First-principles data

| Formula | Space group | Method | Total magnetic moment per atom [μB per atom] |
|---|---|---|---|
| CsV4S8 | C2 | DFT-r2SCAN | 0.00 |
| HfRhCu2 | I4/mmm | DFT-r2SCAN | 0.00 |
| Th2CN | R-3m | DFT-r2SCAN | 0.00 |
| HfGeSi | Cmcm | optB86b-vdW | 0.00 |
| PbSn2Te3 | Cmc21 | r2SCAN+rVV10 | 0.00 |
| NiS2 | Fd-3m | r2SCAN+rVV10 | 0.00 |
| CaWN2 | P21/m | DFT-r2SCAN | 0.00 |
| HgWS2 | P-3m1 | r2SCAN+rVV10 | 0.00 |